stannite HgCu2SiTe4, substitutional Pt on the Cu site (Pt_Cu), 1 in every 8 substituted / r2SCAN / a: 6.140 Å / cell length c: 11.94 Å / mean dopant-site bond length (CN = 4): 2.603 Å / ΔV/V (per-atom volumes): 0.408 %
In4PdSr (space group P2_1/m, No. 11), substitutional La on the Sr site (La_Sr), 1 in every 4 substituted / r2SCAN / a: 4.582 Å / b: 7.494 Å / cell length c: 8.874 Å / mean dopant-site bond length (CN = 17): 3.613 Å / ΔV/V (per-atom volumes): -0.783 %